compound, space group, system, functional, result
Zr2TiSnO8, I-4m2, -, DFT (PBE), volume per atom 13 Å³ per atom
eta-Hf3N2, R-3m, "neutral Hf vacancy defect (Vac_Hf) (6-fold site), supercell size: 35 atoms", DFT (r2SCAN), mean radial displacement of the defect's first coordination shell (positive outward) 0.126 Å; maximum host-atom displacement 0.127 Å
Si7C, P-43m, "neutral C vacancy defect (Vac_C), supercell size: 32 atoms", revTPSS, D(E) averaged from about 0.4 eV below to about 0.4 eV above E_F 0.252 states/eV per atom
orthorhombic MgSiN2(010), Pna21, d_slab = 9.7 Å, DFT (PBE), VBM depth below vacuum 5.5 eV